{"formula": "Nb₅Ti", "sg": "Cmmm", "xc": "SevenNet-l3i5 (machine-learned potential)", "remark": "doubtful: it relaxed to a cell whose proportions differ from the given one's by over 8%; without LO-TO splitting", "highest optical phonon frequency at Γ [1/cm]": 201}
{"formula": "BaCu2GeS4", "sg": "P3121", "xc": "r2SCAN+D3(BJ)-ATM", "frequency of the lowest Γ-point optical mode (negative values denote imaginary frequencies) [1/cm]": 48.72, "direction-averaged optical dielectric constant": 7.037, "isotropically averaged refractive index n(λ → ∞)": 2.653}
{"formula": "NiPtGe₂Si₂", "sg": "R3̄m", "case": "uniaxial strain ∥ [0001]: +1.2%", "xc": "r²SCAN", "length of lattice vector a [angstrom]": 4.039, "lattice parameter c [angstrom]": 20.03, "mass density [g/cm³]": 8.012, "mean NN distance [angstrom]": 2.447, "smallest first-neighbour distance of silicon [angstrom]": 2.422, "d_max from Si to its first coordination shell [angstrom]": 2.506}
{"formula": "SrAgAuAl3", "sg": "P63/mmc", "xc": "HSE06", "mean density of states in a window of roughly ±0.4 eV centred on EF [states/eV per atom]": 0.251, "G_Hill [GPa]": 47.84, "isotropic Young's modulus in the Voigt–Reuss–Hill (VRH) scheme [GPa]": 119.2, "Γ-point frequency of the computational cell's topmost phonon branch [1/cm]": 359.5, "energy of mixing ΔE_mix (reference states: SrAg₂Al₃ and SrAu₂Al₃, both in space group P6/mmm) [meV atom⁻¹]": 0.124, "ν (Hill average)": 0.246}